Calculated properties

When a Si dopant on a Ga site in tetragonal Ga₂MoO₆ in P4₂/mnm (1 of 8 replaced) is calculated with PBEsol0, the calculated gap between filled and empty levels is 1.299 eV and the largest spin moment on one atom is 0.515 μB.
We ran SCAN on rhombohedral SnSi₃CGe₃ in R3m and found that its calculated gap between filled and empty levels is 0.000 eV.
When neutral Rh on the Sc site in CsCl-type ScRh (cell size N_atoms = 32) is calculated with DFT (r2SCAN) (remark: doubtful: the moment doesn't fit the electron count, so bands are partly filled on this k-mesh), the calculated gap between filled and empty levels is 0.000 eV.
When a neutral As interstitial in Ga6As5Sb in R3 (24-atom cell) is calculated with DFT (PBEsol), the calculated gap between filled and empty levels is 0.000 eV.
We ran hybrid DFT (HSE06) on a Fe dopant on a Ti site in trirutile Li₂TiF₆ (1 of 4 replaced) and found that its calculated gap between filled and empty levels is 2.158 eV, its net spin moment of the cell is 4 μB and its largest spin moment on one atom is 3.288 μB.
We ran DFT (PBEsol) on Bi substituting for Ge in Sn3Ge2SiN8 in Imm2 (1 in 4) and found that its calculated gap between filled and empty levels is 0.000 eV.
We ran PW91 on Pb substituting for Ga in CuCd2GaSe4 in I-42m (1 in 4) and found that its calculated gap between filled and empty levels is 0.000 eV.
We ran DFT (PBE) on rhombohedral Si₇P in R3̄m (near configuration) and found that its calculated gap between filled and empty levels is 0.000 eV.
When a N dopant on an O site in rhombohedral KPd₂O₃ in R3̄m (1 of 12 replaced) is calculated with DFT (PBE), the calculated gap between filled and empty levels is 0.000 eV.
We ran DFT (PBE) on the neutral Si self-interstitial in rhombohedral ordered Si₀.₃Ge₀.₇ in R3m (cell size N_atoms = 40) and found that its calculated gap between filled and empty levels is 0.000 eV.
We ran DFT (PBEsol) on a Ga dopant on a Ge site (site 2 of 2) in tetragonal Ge₅HfN₈ in I4̄ (1 of 10 replaced) and found that its calculated gap between filled and empty levels is 0.000 eV.
We ran DFT (r2SCAN) on a Ge dopant on a P site in monoclinic TiPN₃ in C2/c (1 of 8 replaced) and found that its calculated gap between filled and empty levels is 0.000 eV.
We ran DFT (LDA) on a Sb dopant on a Sn site (site 3 of 3) in monoclinic HfSn₃S₈ in Cm (1 of 6 replaced) (remark: doubtful: the moment doesn't fit the electron count, so bands are partly filled on this k-mesh) and found that its calculated gap between filled and empty levels is 0.000 eV.
When neutral Sb on the Ga site in trigonal InGaAsSb in P3m1 (cell size N_atoms = 36) is calculated with DFT (PBE), the calculated gap between filled and empty levels is 0.000 eV.
We ran DFT (PBE) on a neutral Te vacancy (next to 3 Bi and 3 Ge) in a sheet of GeBi2Te4 (under +3% of biaxial strain in its plane, 28-atom cell) and found that its calculated gap between filled and empty levels is 0.147 eV.
We ran optB88-vdW on Sc4YN5 in C2/m and found that its calculated gap between filled and empty levels is 0.069 eV.
We ran DFT (PBEsol) on the neutral P self-interstitial in tetragonal ordered Ga₀.₅Al₀.₅P in P4̄m2 (cell size N_atoms = 32) and found that its calculated gap between filled and empty levels is 0.000 eV.
When a neutral Hg vacancy in hexagonal HgO (cell size N_atoms = 24) is calculated with HSE06@PBE, the calculated gap between filled and empty levels is 0.834 eV.
When the neutral Ge self-interstitial in cubic Ge₃N₄ in I4̄3d (cell size N_atoms = 28) is calculated with DFT (PBE), the calculated gap between filled and empty levels is 0.037 eV.
When neutral Zn on the Hg site (site 2 of 2) in tetragonal CdHg₂ZnTe₄ in I4̄ (cell size N_atoms = 32) is calculated with DFT (PBEsol), the calculated gap between filled and empty levels is 0.078 eV.
We ran PBE+D3(BJ) on a S dopant on a Cl site in trigonal TiAsCl in P3m1 (25% S-doped, under -1% (0001) epitaxial strain) and found that its calculated gap between filled and empty levels is 0.000 eV.
When HgZnTe2 in P63mc is calculated with DFT (PBE), the calculated gap between filled and empty levels is 0.000 eV.
We ran RPBE+U on Zn substituting for In in In4Sb3P in P-43m (12.5% Zn) and found that its calculated gap between filled and empty levels is 0.000 eV.
When a Cu dopant on a Zn site in rhombohedral CdZnAsI in R3m (1 of 7 replaced) is calculated with DFT (PBEsol), the calculated gap between filled and empty levels is 0.000 eV.